DFT results

Q: What does PBE0-D3(BJ) give for gaseous Sb(NMe2) (remark: a ground state's spin is unsure)?
A: The Sb-N distance (centre to ligand) is 2.015 Å, the intrinsic atomic orbital charge on the central Sb is 0.26 e and the Bader charge on the central Sb is 0.47 e.